According to DD-RSH-CAM, germanium at the silicon position (GeSi) in 4H-SiC (site 2b, first coordination shell 4 × C, average site–C distance 1.89 Å) has a nearest-neighbour Ge–C distance, charge state 0 of 1.95 angstrom and a Δr(Ge) from the lattice site, q = 0 of 0.00 angstrom.